formula & case & functional & remark & result \\
\hline
Si on Ga's site with added H near the interface of Al2O3 on Al0.25Ga0.75N(0001) & 3.4 Å into the Al0.25Ga0.75N from interface 1, the Ga face, (0001), of Al0.25Ga0.75N against Al2O3 & HISS & one site in one model; the passivant doesn't stay bonded at the defect; not checked against measurements & E_b(H) at constant q = +1 (vs. free H atom, E_b > 0 means bound) -0.04 eV; H BE w.r.t. isolated atom (Fermi level at Al0.25Ga0.75N VB maximum, positive = bound) 3.47 eV; energy released on binding a free H atom with the Fermi level in the middle of the Al0.25Ga0.75N band gap 1.17 eV \\
an O dangling bond (backed by two Al) with added H near the interface of amorphous Al2O3 on monolayer WSe2 & 1.5 Å into the amorphous Al2O3 from interface 1 & HSE06+D3(BJ) & one site in one model; includes a wider rearrangement of the stack; a lower structure may be missing; not checked against measurements & E_b(H) at constant q = 0 (vs. free H atom, E_b > 0 means bound) 5.32 eV \\
regular germanium-germanium bond with extra hydrogen close to the interface between GeO2 and Ge(001) (model 2) & 0.0 Å into the Ge from interface 1 & hybrid DFT (HSE06) & one site in one model; not checked against measurements & E_b(H) at constant q = 0 (vs. free H atom, E_b > 0 means bound) 0.89 eV \\
C substituting for O, with H added, near the a-Al2O3/a-InGaZnO4 interface & 6.9 Å into the amorphous InGaZnO4 from interface 1 & hybrid DFT (HSE06) & one site in one model; includes a wider rearrangement of the stack; an unsure charge correction; the passivant doesn't stay bonded at the defect; its depth differs with its charge; not checked against measurements & energy released on binding a free H atom, with the Fermi level at the valence-band maximum of amorphous InGaZnO4 5.57 eV; energy gain on capture of a free H atom (positive if bound), Fermi level at the centre of the a-InGaZnO4 gap 4.26 eV; binding energy E_b referenced to an isolated H atom, positive for a bound state, for the Fermi level at the conduction band minimum of amorphous InGaZnO4 2.95 eV \\
N on Si's site with added H near the interface of pseudomorphic Si0.75Ge0.25 on Si(001) & 3.1 Å into the Si0.75Ge0.25 from interface 1 & DFT (r2SCAN) & one site in one model; not checked against measurements & E_b(H) at constant q = 0 (vs. free H atom, E_b > 0 means bound) 2.96 eV; H BE w.r.t. isolated atom (Fermi level at Si0.75Ge0.25 VB maximum, positive = bound) 2.96 eV; energy released on binding a free H atom with the Fermi level in the middle of the Si0.75Ge0.25 band gap 2.96 eV; E_bind(H) (isolated-atom reference, exothermic positive, E_F = E_CBM of Si0.75Ge0.25) 2.77 eV \\
an As vacancy with added H near the interface of Al2O3 on cation-terminated In0.5Ga0.5As(001) & 4.9 Å into the In0.5Ga0.5As from interface 1, the upper cation-terminated (001) face of In0.5Ga0.5As against Al2O3 & DFT (r2SCAN) & one site in one model; includes a wider rearrangement of the stack; not checked against measurements & E_b(H) at constant q = +1 (vs. free H atom, E_b > 0 means bound) 2.18 eV; E_b(H) at constant q = 0 (vs. free H atom, E_b > 0 means bound) 2.93 eV; H BE w.r.t. isolated atom (Fermi level at In0.5Ga0.5As VB maximum, positive = bound) 2.42 eV; energy released on binding a free H atom with the Fermi level in the middle of the In0.5Ga0.5As band gap 2.48 eV; E_bind(H) (isolated-atom reference, exothermic positive, E_F = E_CBM of In0.5Ga0.5As) 2.58 eV \\
H-decorated C_Si near the (001) Si–Si3N4 interface & 3.8 Å into the Si from interface 1 & HISS & one site in one model; not checked against measurements & E_b(H) at constant q = 0 (vs. free H atom, E_b > 0 means bound) 2.20 eV; energy required to remove H as a free atom with E_F at the top of the Si valence band 3.67 eV; binding energy relative to an isolated H atom with the Fermi level at Si midgap (positive = bound) 2.97 eV; dissociation energy to release a free H atom with the Fermi level at the CBM of Si (positive if bound) 2.26 eV \\
P on C's site with added H near the interface of SiO2 on 4H-SiC(11-20) & 2.1 Å into the 4H-SiC from interface 1 & hybrid DFT (HSE06) & one site in one model; not checked against measurements & E_b(H) at constant q = 0 (vs. free H atom, E_b > 0 means bound) 2.53 eV; E_b(H) at constant q = -1 (vs. free H atom, E_b > 0 means bound) 0.77 eV; E_bind(H) (isolated-atom reference, exothermic positive, E_F at midgap of 4H-SiC) 2.53 eV; BE w.r.t. free H atom (positive = bound, E_F at 4H-SiC CB edge) 1.70 eV \\
P_Si + H near the HfO2/SiO2/Si0.75Ge0.25(001) interface, Si0.75Ge0.25 pseudomorphically strained to Si & 2.1 Å into the Si0.75Ge0.25 from interface 1, the upper (001) face of Si0.75Ge0.25 against SiO2 & DFT (r2SCAN) & one site in one model; includes a wider rearrangement of the stack; not checked against measurements & E_b(H) at constant q = 0 (vs. free H atom, E_b > 0 means bound) 3.01 eV; H BE w.r.t. isolated atom (Fermi level at Si0.75Ge0.25 VB maximum, positive = bound) 2.71 eV; energy released on binding a free H atom with the Fermi level in the middle of the Si0.75Ge0.25 band gap 2.99 eV; E_bind(H) (isolated-atom reference, exothermic positive, E_F = E_CBM of Si0.75Ge0.25) 3.01 eV \\
N dangling bond (backed by two Si) with added H near the interface of Si3N4 on the polar faces of GaN & 2.5 Å into the amorphous Si3N4 from interface 2, the N face, (000-1), of GaN against Si3N4 & DFT (r2SCAN) & one site in one model; a lower structure may be missing; a form with H as a separate proton is probably lower; not checked against measurements & E_b(H) at constant q = 0 (vs. free H atom, E_b > 0 means bound) 4.10 eV; H BE w.r.t. isolated atom (Fermi level at GaN VB maximum, positive = bound) 2.97 eV \\
W_Ga accompanied by added H near the interface of an a-SiO2 layer on a-InGaZnO4 (model #2) & 1.8 Å into the amorphous InGaZnO4 from interface 1 & DFT (r2SCAN) & one site in one model; includes a wider rearrangement of the stack; an unsure charge correction; the passivant doesn't stay bonded at the defect; not checked against measurements & E_b(H) at constant q = +3 (vs. free H atom, E_b > 0 means bound) 1.87 eV; energy released on binding a free H atom, with the Fermi level at the valence-band maximum of amorphous InGaZnO4 4.16 eV; energy gain on capture of a free H atom (positive if bound), Fermi level at the centre of the a-InGaZnO4 gap 3.41 eV; binding energy E_b referenced to an isolated H atom, positive for a bound state, for the Fermi level at the conduction band minimum of amorphous InGaZnO4 2.65 eV \\
Ge substituting for Zn, with H added, near the a-HfO2/a-InGaZn4O7 interface & 1.7 Å into the amorphous InGaZn4O7 from interface 1 & hybrid DFT (HSE06) & one site in one model; not checked against measurements & energy released on binding a free H atom, with the Fermi level at the valence-band maximum of amorphous InGaZn4O7 5.35 eV; energy gain on capture of a free H atom (positive if bound), Fermi level at the centre of the a-InGaZn4O7 gap 4.12 eV; binding energy E_b referenced to an isolated H atom, positive for a bound state, for the Fermi level at the conduction band minimum of amorphous InGaZn4O7 2.88 eV \\